Computed values

compound, case, theory, remark, oxygen-17 quadrupolar coupling C_Q [MHz]
non-crystalline InGaZnO4 formed by cooling at 270 kelvin per picosecond, "O atom (bonded to 3 In and 1 Ga; 3.91 Å from the defect) at interstitial H (charge +1; as a hydroxyl; nearest metals In at 2.6 Å, In at 2.7 Å, In at 2.8 Å, Ga at 2.8 Å and Zn at 2.9 Å)", HSE06 on r2SCAN geometries, such values missed their lab check; a learned potential made the glass; includes a lasting rearrangement of the glass, -1.84